Calculated properties

## (101) surface of α-cristobalite SiO2 with 4.9 Q³ silanols/nm², band of the symmetric C-H stretch of CH3 bonded to C (one mode per cell) at the reacting site after the step O-H* + Hf(MeCp)2Me(OMe) → O-Hf(MeCp)Me(OMe)* + MeCpH, 1.6 nm² cell
r2SCAN+rVV10 results
remark: such values missed their lab check in r2SCAN+rVV10; the product may have lower forms
harmonic vibrational wavenumber ν̃: 3015 cm⁻¹
anharmonic wavenumber ν̃_anh (Morse approximation): 2885 cm⁻¹
harmonic wavenumber with deuterium substituted for hydrogen: 2168 cm⁻¹

## hydroxylated monoclinic HfO2(-111), with 2.3 terminal OH and 2.3 bridging OH per nm², band of the Hf-O stretch of OH bonded to Hf (mixed with the motion of the slab's own bonds; torsion of OH bonded to Hf; one mode per cell) at the reacting site before the step O-H* + ZrCl4 → O-ZrCl3* + HCl, 1.3 nm² cell
rev-vdW-DF2 results
remark: such values missed their lab check in r2SCAN+rVV10; less sure, as it couples to atoms that were held
harmonic vibrational wavenumber ν̃: 527 cm⁻¹

## β-Si3N4(0001) with 6.0 NH2 and 6.0 NH per nm², band of the Si-N stretch of NH2 bonded to Si (mixed with the motion of the slab's own bonds; 3 modes per cell) at the reacting site after the step N-H* + SiMe3(NMe2) → N-SiMe2(NMe2)* + CH4, 1.5 nm² cell
r2SCAN+rVV10 results
remark: such values missed their lab check in r2SCAN+rVV10; the product may have lower forms
intensity-weighted centroid of the harmonic frequencies: 846 cm⁻¹
harmonic wavenumber with deuterium substituted for hydrogen: 802 cm⁻¹